Calculated properties

Within DFT (PBEsol), the Cu impurity on the (111) surface of Rh [Fm-3m] (unreconstructed, with the B step (close-packed, with a triangular microfacet), on the vicinal (332) surface with terraces 12.3 Å wide, one Cu per 8.0 Å of step, with Cu as an adatom on the terrace, in an hcp hollow) is found to have a height above the unrelaxed terrace of 1.84 Å and a shortest Cu-Rh distance of 2.47 Å. Within DFT (PBEsol), the Au impurity on the (100) surface of Cu [Fm-3m] (unreconstructed, with the step along [011], on the vicinal (9 -1 1) surface with terraces 11.4 Å wide, one Au per 7.6 Å of step, with Au in place of a top-layer Cu atom in the terrace's middle) is found to have a height above the unrelaxed terrace of 0.18 Å and a shortest Au-Cu distance of 2.58 Å.